crystal, symmetry, system, functional, tensile surface stress averaged over directions [N/m]
Cu2HgSiSe4, Pmn21, "(230) surface, ending in half a plane of Cu4Hg2Si2Se6 over Se", DFT-r2SCAN, 0.0
alpha-UO2(OH)2(010), -, "OH-terminated, with O beneath", r2SCAN+rVV10, -0.7
monoclinic Zr6C3N2(10-1), "C2/m, no. 12", "Zr-terminated, with Zr4C3N2 beneath", DFT-r2SCAN, 3.0
hexagonal Zr5AlPb3(0001), "P63/mcm, no. 193", "terminated by a half-occupied layer of Zr2Al, with Zr3Pb3 beneath", DFT-r2SCAN, 1.6
Cs2KCoF6, Immm, "(101) surface, ending in half a plane of K over Cs", r2SCAN+U, 0.3
monoclinic Hf6C5(10-1), "C2/m, no. 12", "Hf6C5-terminated, with Hf6C5 beneath", DFT-r2SCAN, 2.8
trigonal Sr3Mg2Cu2Sb4(0001), "P-3m1, no. 164", "Mg-terminated, with Sb beneath", r2SCAN+rVV10, 0.2
monoclinic Bi5Zr2O12(100), "C2/m, no. 12", "Bi-terminated, with Bi and 2 O beneath", DFT-r2SCAN, -0.5
cubic MgTiCo4(110), "F-43m, no. 216", "terminated by a half-occupied layer of Co, with MgTiCo2 beneath", DFT-r2SCAN, 1.6
ScAs3S6, P21/m, "(100) surface, ending in As over 2 S", r2SCAN+rVV10, 0.4
hexagonal La3AuSiS7(10-10), "P63, no. 173", "S-terminated, with S and La beneath", DFT-r2SCAN, 0.4
orthorhombic HfFeSi(101), "Pnma, no. 62", "HfSi-terminated, with Hf beneath", DFT-r2SCAN, 1.5
alpha-WB, I41/amd, "(103) surface, ending in W over W and B", DFT-r2SCAN, 4.1
orthorhombic SiS2(010), -, "S-terminated, with Si beneath", r2SCAN+rVV10, 0.0
L12 CrPt3, Pm-3m, "(111) surface, ending in CrPt3 over CrPt3", DFT-r2SCAN, 3.2
monoclinic ordered NiGe0.5Si0.5(100), "P21/m, no. 11", "terminated by a half-occupied layer of Ni, with Si beneath", DFT-r2SCAN, 2.2
double perovskite Ba2NiOsO6(110), -, "terminated by 2 O, with Ba2NiOsO2 beneath", DFT-r2SCAN, 0.0
rhombohedral AgV(SO4)2(10-14), "R-3, no. 148", "O-terminated, with O and O beneath", r2SCAN+U, 0.1
tetragonal ScGeSe(001), "P4/nmm, no. 129", "Se-terminated, with Sc beneath", DFT-r2SCAN, 2.9
rock-salt InAs(111), -, "terminated by a half-occupied layer of As, with In beneath", DFT-r2SCAN, 0.4
monoclinic Cd5ZnO6(11-1), "C2/m, no. 12", "O-terminated, with 2 Cd beneath", DFT-r2SCAN, 0.8
Pb, Fm-3m, "(110) surface, ending in half a plane of Pb over Pb", DFT-r2SCAN, 0.2
monoclinic La2NiScO6(111), "P21/c, no. 14", "terminated by 4 O, with O beneath", r2SCAN+U, 1.0
tetragonal EuPd2Si2(001), "I4/mmm, no. 139", "terminated by a half-occupied layer of Eu, with Si beneath", DFT-r2SCAN, 0.5